Computed values

Cu1 Mg1 Pt2 Ti2 Zn2 (space group #115), neutral Cu_Ti center, 32-atom cell, from the pure elements by HSE06 (remark: doubtful: it includes the strain energy of another functional's geometry) => formation energy E_f 1.10 eV
In3 Pt2 (space group #164), Hf_In center (6-fold site), 1 in 18 by r²SCAN+rVV10 => substitutional energy -0.71 eV
Cl8 Hf1 Zr3 (space group #8) by MACE-MPA-0+D3(BJ) (machine-learned potential) => bulk modulus 36 GPa
(112̄0) scandium antimonide surface (space group #194), 4.1 Å film by WC => E_vac − E_CBM 4.88 eV